Calculated properties

With scalar-relativistic r²SCAN, we obtain for an isolated pair of neutral Se and Rb atoms (lowest electronic state found) a highest occupied orbital energy (2.2 Å apart) of -4.54 eV and a highest occupied orbital energy (2.4 Å apart) of -4.31 eV.
Calculations on an isolated pair of neutral P and Fe atoms (lowest electronic state found) with scalar-relativistic r²SCAN yield a highest occupied orbital energy (0.5 Å apart) of -4.40 eV, a highest occupied orbital energy (0.6 Å apart) of -4.44 eV, a highest occupied orbital energy (0.7 Å apart) of -5.16 eV, a highest occupied orbital energy (0.8 Å apart) of -5.05 eV, a highest occupied orbital energy (0.9 Å apart) of -3.96 eV and a highest occupied orbital energy (1 Å apart) of -3.63 eV.
With scalar-relativistic r²SCAN, we obtain for an isolated pair of neutral Li and Al atoms (lowest electronic state found) a highest occupied orbital energy (2 Å apart) of -3.51 eV and a highest occupied orbital energy (2.2 Å apart) of -3.30 eV.
With scalar-relativistic r²SCAN, we obtain for an isolated Zr⁰–Os⁰ atom pair (lowest-energy electronic solution found) a highest occupied orbital energy (1.4 Å apart) of -3.51 eV, a highest occupied orbital energy (1.5 Å apart) of -3.67 eV, a highest occupied orbital energy (1.6 Å apart) of -3.89 eV, a highest occupied orbital energy (1.8 Å apart) of -4.39 eV and a highest occupied orbital energy (2 Å apart) of -4.01 eV.
Calculations on an isolated Ca⁰–Rb⁰ atom pair (lowest-energy electronic solution found) with scalar-relativistic r²SCAN yield a highest occupied orbital energy (1.2 Å apart) of -3.22 eV, a highest occupied orbital energy (1.3 Å apart) of -2.41 eV, a highest occupied orbital energy (1.4 Å apart) of -1.97 eV, a highest occupied orbital energy (1.5 Å apart) of -1.76 eV, a highest occupied orbital energy (1.6 Å apart) of -2.17 eV and a highest occupied orbital energy (1.8 Å apart) of -1.99 eV.
Calculations on an isolated B⁰–Na⁰ atom pair (lowest-energy electronic solution found) with scalar-relativistic r²SCAN yield a highest occupied orbital energy (1.2 Å apart) of -4.18 eV, a highest occupied orbital energy (1.3 Å apart) of -4.04 eV, a highest occupied orbital energy (1.4 Å apart) of -3.88 eV, a highest occupied orbital energy (1.5 Å apart) of -3.72 eV, a highest occupied orbital energy (1.6 Å apart) of -3.57 eV and a highest occupied orbital energy (1.8 Å apart) of -3.33 eV.
With scalar-relativistic r²SCAN, we obtain for an isolated Mo⁰–I⁰ atom pair (lowest-energy electronic solution found) a highest occupied orbital energy (0.35 Å apart) of -4.34 eV, a highest occupied orbital energy (0.4 Å apart) of -3.90 eV, a highest occupied orbital energy (0.45 Å apart) of -4.68 eV, a highest occupied orbital energy (0.5 Å apart) of -3.63 eV, a highest occupied orbital energy (0.6 Å apart) of -4.11 eV and a highest occupied orbital energy (0.7 Å apart) of -2.41 eV.
Calculations on an isolated pair of neutral Co and Bi atoms (lowest electronic state found) with scalar-relativistic r²SCAN yield a highest occupied orbital energy (1.4 Å apart) of -4.38 eV, a highest occupied orbital energy (1.5 Å apart) of -4.93 eV, a highest occupied orbital energy (1.6 Å apart) of -4.52 eV, a highest occupied orbital energy (1.8 Å apart) of -4.63 eV, a highest occupied orbital energy (2 Å apart) of -4.61 eV and a highest occupied orbital energy (2.2 Å apart) of -4.81 eV.
With scalar-relativistic r²SCAN, we obtain for an isolated K⁰–Se⁰ atom pair (lowest-energy electronic solution found) a highest occupied orbital energy (1.8 Å apart) of -3.45 eV, a highest occupied orbital energy (2 Å apart) of -4.40 eV, a highest occupied orbital energy (2.2 Å apart) of -4.48 eV and a highest occupied orbital energy (2.4 Å apart) of -4.23 eV.
With scalar-relativistic r²SCAN, we obtain for an isolated Ru⁰–Au⁰ atom pair (lowest-energy electronic solution found) a highest occupied orbital energy (0.9 Å apart) of -4.76 eV, a highest occupied orbital energy (1 Å apart) of -4.90 eV, a highest occupied orbital energy (1.1 Å apart) of -5.07 eV, a highest occupied orbital energy (1.2 Å apart) of -4.95 eV, a highest occupied orbital energy (1.3 Å apart) of -4.41 eV and a highest occupied orbital energy (1.4 Å apart) of -4.32 eV.
With scalar-relativistic r²SCAN, we obtain for an isolated V⁰–Ru⁰ atom pair (lowest-energy electronic solution found) a highest occupied orbital energy (0.25 Å apart) of -4.33 eV, a highest occupied orbital energy (0.3 Å apart) of -6.50 eV, a highest occupied orbital energy (0.35 Å apart) of -6.41 eV, a highest occupied orbital energy (0.4 Å apart) of -4.88 eV, a highest occupied orbital energy (0.45 Å apart) of -3.36 eV and a highest occupied orbital energy (0.5 Å apart) of -2.98 eV.
Calculations on an isolated Rb⁰–Mo⁰ atom pair (lowest-energy electronic solution found) with scalar-relativistic r²SCAN yield a highest occupied orbital energy (1.4 Å apart) of -3.57 eV, a highest occupied orbital energy (1.5 Å apart) of -3.06 eV, a highest occupied orbital energy (1.6 Å apart) of -2.97 eV, a highest occupied orbital energy (1.8 Å apart) of -2.73 eV, a highest occupied orbital energy (2 Å apart) of -3.13 eV and a highest occupied orbital energy (2.2 Å apart) of -3.16 eV.